1. a-InGaZnO4 at a low density of 4.75 g/cm³, O atom (bonded to 2 In and 1 Ga; 2.95 Å from the defect) at interstitial H (charge +1; as a hydroxyl; nearest metals In at 2.5 Å, In at 2.5 Å, Zn at 2.6 Å, In at 2.7 Å and In at 2.7 Å): DFT-r2SCAN (remark: not checked against measurements; a learned potential made the glass; without the cell's charged background, about 0.2 eV higher per unit of positive charge; with the core hole its sign may differ) O 1s BE shift (initial state only) vs. mean O BE of the defect-free film 0.31 eV, change in the atom's initial-state O 1s binding energy on introducing the defect 0.28 eV
2. α-quartz SiO2 (P3221), P on O's site, charge 0, spin 1/2, about C1 symmetry, nucleus: O with 2 Si at 1.62 Å, 2.99 Å from the atom with the most spin: PBEsol on HSE06 geometries ¹⁷O isotropic hyperfine coupling constant -2.67 MHz, ¹⁷O anisotropic hfi parameter (A∥ − a)/2 -3.89 MHz, ¹⁷O quadrupole coupling constant -4.81 MHz, Voronoi spin population of the atom 0.025 electrons
3. Si(111), with one CH3 on each top Si atom, etch step (*Si)3Si(CH3) + H2O(g) + H2O(g) → (*Si)3Si(OH) + CH4(g) + H2O(g) (H2O replacing CH3, with a second H2O as the proton's relay), 1.15 nm² cell: HSE06-D3(BJ)//r²SCAN+rVV10 with a CCSD(T) cluster correction (remark: r2SCAN+rVV10 missed its lab check on barriers) E_a (from the adsorbed state) 3.71 eV, barrier height relative to the separated reactants 3.30 eV, energy barrier for the back reaction from the adsorbed product complex 4.53 eV
4. dissociation step *CHCO → *CH + *CO on the (10-15) facet of Ru: harmonic transition-state theory on RPBE//rev-vdW-DF2 log10(k_1/s⁻¹), forward step, T = 200 °C 11.2, log10(k_1/s⁻¹), forward step, T = 300 °C 11.6, log10(k_1/s⁻¹), forward step, T = 400 °C 12.0, log10(k_rev/s⁻¹) at 300 °C, per site at unit coverages 5.2
5. hydroxylated m-HfO2(001) surface at a bridging OH coverage of 7.6 nm⁻², band of the O-H stretch of hydrogen-bonded OH bonded to two Hf (the lower in wavenumber of 2 such; one mode per cell) at the reacting site after the step O-H* + HfCl4 → O-HfCl3* + HCl, lateral cell size 1.1 nm²: r²SCAN+rVV10 (remark: the product may have lower forms) ⟨d⟩ of the stretching bonds 1.001 Å, Cartesian harmonic force constant k coupling the two atoms along their bond 32.4 eV/Å², H···O hydrogen-bond length 1.71 Å
6. unpassivated a-Al2O3 surface, reaction HfCl4 → HfCl3* + Cl* (dissociative adsorption), periodic cell with a 1.11 nm² cross section: r²SCAN+rVV10 (remark: one patch of a glass that a learned potential made) ΔZPE (adsorbed reactants → transition state) 0.01 eV, zero-point energy correction to the transition-state energy relative to the separated reactants 0.03 eV, zero-point energy correction to the adsorption energy before reaction 0.02 eV, zero-point correction to the reaction energy (from the separated reactants to the product) 0.03 eV
7. amorphous In-Ga-Zn oxide (In:Ga:Zn = 10:1:1), Zn atom (bonded to 4 O at 1.98 to 2.15 Å), defect-free, quenched sample 1: HSE06 on r²SCAN geometries (remark: such values missed their lab check; a learned potential made the glass) C_Q(⁶⁷Zn) 24.8 MHz
8. the reaction Al(CH3)Br* → Al(CH3)* + Br* on Mo(110): harmonic transition-state theory on optB88-vdW//rev-vdW-DF2 (remark: the same calculation in rev-vdW-DF2 missed its lab check on barriers; a bond is so stretched that an adsorbate may be little more than its pieces) log10(k_1/s⁻¹), forward step, T = 200 °C 12.3, log10(k_1/s⁻¹), forward step, T = 300 °C 12.3, log10(k_1/s⁻¹), forward step, T = 400 °C 12.3
9. amorphous Si3N4 surface with 4.3 NH2 nm⁻² and 4.3 NH nm⁻², reaction N-H* + AlHMe2 → N-AlHMe* + CH4 (AlHMe2 = hydridodimethylaluminium), 1.16 nm² supercell, gas pressure 10 Pa: transition-state theory on ωB97M-V//r²SCAN+rVV10 (remark: r2SCAN+rVV10 missed its lab check on sticking probabilities; a higher saddle may lie on the way; its edge-sharing tetrahedra may be unusually reactive; one patch of a glass that a learned potential made; the slab has a lower form; with estimated vibrations) log10 of the forward rate constant from the adsorbed state (s⁻¹) at 250 °C 0.6